First-principles data

K2NaAlAs2 (space group Ibam) / DFT (r2SCAN) / modulus of rigidity (G): 16 GPa / E-modulus: 40 GPa
BaSrGdBiO6 (space group #4) / r2SCAN+rVV10 / modulus of rigidity (G): 64 GPa / E-modulus: 164 GPa
Ti47In16Sb (space group Cm) / DFT (r2SCAN) / modulus of rigidity (G): 37 GPa / E-modulus: 99 GPa
Bi2(SeO3)3 (space group #14) / DFT (r2SCAN) / modulus of rigidity (G): 21 GPa / E-modulus: 51 GPa
WMn3Ni12 (space group P4/mmm) / DFT (r2SCAN) / modulus of rigidity (G): 104 GPa / E-modulus: 267 GPa
CaWO4 (space group I41/a) / DFT (r2SCAN) / modulus of rigidity (G): 38 GPa / E-modulus: 100 GPa; vs experiment: shear modulus = 37 GPa, Young's modulus = 96 GPa
Sc5Si2Bi2 (space group #64) / DFT (r2SCAN) / modulus of rigidity (G): 45 GPa / E-modulus: 112 GPa
ScIn7N8 (space group #8) / DFT (r2SCAN) / modulus of rigidity (G): 54 GPa / E-modulus: 144 GPa
Sc6Ni5Ru (space group #65) / DFT (r2SCAN) / modulus of rigidity (G): 48 GPa / E-modulus: 128 GPa
LiNi2P2 (space group #139) / DFT (r2SCAN) / modulus of rigidity (G): 48 GPa / E-modulus: 129 GPa
YFeGe2O7 (space group #12) / r2SCAN+U / modulus of rigidity (G): 29 GPa / E-modulus: 80 GPa
NaErTi2O6 (space group #31) / DFT (r2SCAN) / modulus of rigidity (G): 88 GPa / E-modulus: 227 GPa
CrMoO4 (space group #65) / DFT (r2SCAN) / modulus of rigidity (G): 124 GPa / E-modulus: 318 GPa
MoNiP2 (space group #194) / DFT (r2SCAN) / modulus of rigidity (G): 117 GPa / E-modulus: 293 GPa
Al2RuO6 (space group #136) / DFT (r2SCAN) / modulus of rigidity (G): 112 GPa / E-modulus: 289 GPa
NaSbTe2 (space group #166) / r2SCAN+rVV10 / modulus of rigidity (G): 20 GPa / E-modulus: 51 GPa